FeMnS<sub>3</sub>(010) surface in P2<sub>1</sub>/m, film thickness 8.1 Å by r²SCAN (remark: doubtful) -> surface formation energy 0.69 J/m²
BaPtTe(11-20) surface in P6<sub>3</sub>/mmc, film thickness 9.2 Å by r²SCAN -> surface formation energy 0.48 J/m²
Sr2Pt2Sn in C2/c, (010) surface, 8.9 Å film by SevenNet-l3i5 (machine-learned potential) -> surface formation energy 0.65 J/m²
CaLa<sub>2</sub>Ni<sub>2</sub>(100) surface in Cmmm, film thickness 4.1 Å by r2SCAN+rVV10 -> surface formation energy 0.93 J/m²
SrMgAu in Pnma, (001) surface, 17.8 Å film by MS1 (remark: doubtful: it includes the strain energy of another functional's geometry) -> surface formation energy 0.68 J/m²
Mo<sub>3</sub>Sb<sub>2</sub>V<sub>3</sub>(10-10) surface in R32, film thickness 6.1 Å by PBEsol -> surface formation energy 2.33 J/m²
GaNi<sub>2</sub>S<sub>3</sub>(010) surface in Cc, film thickness 5.4 Å by r²SCAN -> surface formation energy 0.68 J/m²
O<sub>4</sub>SnZr(001) surface in C2/c, film thickness 7.6 Å by rigid-ion Morse (force field) -> surface formation energy 1.95 J/m²
AsBa<sub>2</sub>GaP(100) surface in Pmmn, film thickness 6.4 Å by r²SCAN -> surface formation energy 0.47 J/m²
Al<sub>5</sub>AsNP<sub>3</sub>(100) surface in Imm2, film thickness 5.6 Å by LDA (remark: doubtful: it includes the strain energy of another functional's geometry) -> surface formation energy 1.17 J/m²
V3C in Pnma, (010) surface, 6.5 Å film by PBEsol -> surface formation energy 3.40 J/m²
La<sub>4</sub>Se<sub>5</sub>Y(001) surface in I4/m, film thickness 11.9 Å by LDA (remark: doubtful: it includes the strain energy of another functional's geometry) -> surface formation energy 0.67 J/m²
LaHfNbN3 in P21/m, (100) surface, 16.7 Å film by vdW-DF-C09 (remark: doubtful: it includes the strain energy of another functional's geometry) -> surface formation energy 2.61 J/m²
AuRuTa(110) surface in I4mm, film thickness 11.7 Å by HSE06 (remark: doubtful: it includes the strain energy of another functional's geometry) -> surface formation energy 2.24 J/m²
HfP<sub>2</sub>Pd<sub>2</sub>(11-20) surface in P-3m1, film thickness 3.9 Å by PET-MAD-S 1.6 (machine-learned potential) -> surface formation energy 1.18 J/m²
PdZn3 in I4/mmm, (100) surface, 7.4 Å film by PBEsol -> surface formation energy 1.48 J/m²